## bare monoclinic HfO2(-111), surface Hf atom (bonded to 6 O, and to Si of the adsorbate; 1.3 Å below the adsorbate-free surface's top heavy atom) beside reacted Si2H6 (split into SiH3 (on O) and SiH3 (on Hf)), coverage 0.76 per nm²
PBEsol ΔSCF on r²SCAN+rVV10 geometries results
remark: its lab check passed, but had no case like this; other products may be lower; less sure for a transition metal in a compound
hafnium 4f7/2 core-electron binding energy shift (ΔCEBE) from the same level in the substrate: -0.21 eV